{"compound": "Si(100)-(2×1), with one F on each dimer atom", "system": "recoil ejection of F from the surface, kick 50° from the outward normal at a random open azimuth to the F atom, which has 1 F-Si bond to the surface and is outermost, 1.18 nm² cell at 0 K", "method": "HSE06 on r2SCAN geometries", "remark": "the same calculation in r2SCAN missed its lab check on differences between elements' cohesive energies", "frozen-atom removal energy (to take neutral F far away with every atom frozen) [eV]": 5.61}
{"compound": "bare Cu(110) surface", "system": "recoil ejection of Cu from the surface, kick 25° from the outward normal at a random open azimuth to the Cu atom, which has 7 Cu-Cu bonds to the surface and is outermost, 0.72 nm² cell at 0 K", "method": "RPBE on r2SCAN geometries", "remark": "the same calculation in r2SCAN missed its lab check on differences between elements' cohesive energies", "frozen-atom removal energy (to take neutral Cu far away with every atom frozen) [eV]": 3.17}